First-principles data

Formula, Case, Theory, Remark, Energy of the activated complex relative to the reactant in the gas phase [eV]
reaction Ti(N(CH3)2)3(Cp)* → Ti(N(CH3)2)2(Cp)* + N(CH3)2* on Si-terminated C54-TiSi2(111) precovered with 13.2 H per nm², surface cell area 1.82 nm², rev-vdW-DF2, "this method missed its lab check on clean surfaces' barriers; the surface itself rearranges; counts from the reactant's rearranged layer; the top may be too high, as its layer is in a higher form than the reactant's; the search may have missed a lower arrangement of the layer; may include a further rebuilding of the surface", 0.34